[r2SCAN] Zr impurity at the (10-13) symmetric tilt boundary with [1-210] tilt axis in hexagonal close-packed Ru, substituted for Ru where the boundary is most open, one solute atom per 0.67 nm² of grain boundary (remark: this method missed its lab check): segregation energy from a substitutional site in bulk Ru (negative if bound) = -0.98 eV